Crystal & Case & Theory & Remark & Result \\
\hline
trivalent silicon defect bonded to three oxygen atoms near the SiO2/Si(001) interface in model 2 & 2.6 Å into the amorphous SiO2 from interface 1, total charge 0, reaction: Si-H + NH3 → Si-NH2 + H2 & RPBE & one path at one site in one model; not checked against measurements & initial-state energy EIS referenced to the isolated neutral passivated dangling bond and NH3(g) 0.34 eV; transition-state energy relative to the isolated neutral passivated site and gas-phase NH3 2.73 eV; ΔE of the final state (reference: passivated site alone at q = 0 and free NH3) 0.46 eV \\
trivalent Si center back-bonded to two Si atoms and one O atom near the interface of Si(001)/SiO2/HfO2 & 0.5 Å into the Si from interface 4, the lower (001) face of Si against SiO2, total charge 0, reaction: Si-H + NH3 → Si-NH2 + H2 & r2SCAN & one path at one site in one model; not checked against measurements & initial-state energy EIS referenced to the isolated neutral passivated dangling bond and NH3(g) -1.52 eV; transition-state energy relative to the isolated neutral passivated site and gas-phase NH3 1.18 eV \\